Simulation summary

MoZrSi₂C₄ [P3m1] (P3m1 order with 10% unlike pairs) was studied in HSE (remark: doubtful: it includes the strain energy of another functional's geometry), where its heat of formation equals 0.10 eV/atom.
Ta₆SiC₂ [P-6] was studied in r²SCAN, where its heat of formation equals -0.21 eV/atom.